Simulation summary

When cubic HfSrO3 in Pm-3m, cubic is calculated with vdW-DF-cx (remark: without LO-TO splitting), the top zone-centre optical mode is 599 cm^-1.
We ran PBEsol on Al4GeO8 in C2/m, monoclinic and found that its ΔHf is -2.8 eV/atom.
When MoCrC2 in R-3m, rhombohedral (biaxially strained by -1% in the (0001) plane) is calculated with PBE, the density of states within about 0.2 eV of the Fermi energy is 0.528 states/eV per atom, the average electron speed at the Fermi level is 3.595 10⁵ m/s, the near-EF spin polarization is 32.68 %, the max. atomic spin moment ms is 1.823 μB, the energy relative to the unstrained structure is 3.013 meV per atom and the avg. in-plane stress (+ = tension) is -4.961 GPa.
When ordered Ge0.75Sn0.25O2 in C2/m, monoclinic is calculated with TPSS, the calculated minimum direct energy gap is 1.530 eV.